DFT results

Task: estimate the r²SCAN on HSE06 geometries result for a Si–As defect pair (Si_C–As_Si) in 4H-silicon carbide (4H polytype, charge 0, spin 1/2, on the hexagonal site of C and the quasi-cubic site of Si, about Cs symmetry, nucleus: C with 4 Si at 1.88 to 1.89 Å, 5.25 Å from the atom with the most spin) (remark: this charge is never the stable one; in a test radical the isotropic part was over 25% off the all-electron value).
Answer: carbon-13 contact hyperfine coupling 11.4 MHz and dipolar part of the ¹³C hyperfine interaction, (A∥ − A_iso)/2 0.18 MHz

Q: What does HSE06 give for Au on C's site in C (Fd-3m) (charge -1, spin 1, about C3v symmetry, nucleus: C with 4 C at 1.47 to 1.56 Å, 2.66 Å from the atom with the most spin, mean of 3 alike)?
A: The carbon-13 contact hyperfine coupling is -8.06 MHz, the dipolar part of the ¹³C hyperfine interaction, (A∥ − A_iso)/2 is 0.34 MHz, the ∫(ρ↑ − ρ↓) dV over the atom's Voronoi cell is -0.007 electrons, the site-projected net spin of s character (PAW sphere) is -0.003 electrons and the p-orbital spin population in the atom's PAW sphere is -0.010 electrons.

Q: What does HSE06 give for a H–C defect pair (Hᵢ–C_O) in hafnium oxide (Pca2₁) (charge 0, spin 1/2, on the O site with 3 Hf at a mean 2.10 Å, about C1 symmetry, nucleus: C with 1 H at 1.10 Å and 3 Hf at 2.14 to 2.29 Å, part of the defect and with the most spin) (remark: this charge is never the stable one; the electron may be partly the host's own)?
A: The carbon-13 contact hyperfine coupling is 39.3 MHz, the dipolar part of the ¹³C hyperfine interaction, (A∥ − A_iso)/2 is 62.7 MHz, the ∫(ρ↑ − ρ↓) dV over the atom's Voronoi cell is 0.656 electrons, the site-projected net spin of s character (PAW sphere) is 0.018 electrons and the p-orbital spin population in the atom's PAW sphere is 0.351 electrons.